Simulation summary

1. cubic Rb3SeO4H (space group P-43m, #215): LDA static dielectric constant 6
2. tetragonal NaAlTe2 (space group I-42d, #122): PBEsol static dielectric constant 9